Simulation summary

Crystal, Symmetry, Case, Theory, Remark, Net spin moment of the cell [μB], Largest spin moment on one atom [μB], "Largest orbital moment on one atom, in size [μB]"
tetragonal MnSb₂Yb, "P4/nmm, no. 129", "Cd_Sb (8-fold site), 1-in-16 replacement", PBEsol+SOC, doubtful; 4f moments left out, 0.072, 3.613, 0.053